Computed values

1. Ge1 Hf1 Si1 Te8 Ti1, ultrathin sheet: r²SCAN mixing enthalpy ΔH_mix with respect to HfTiGe2Te8 and HfTiSi2Te8 in the same 2D structure 0.903 meV atom⁻¹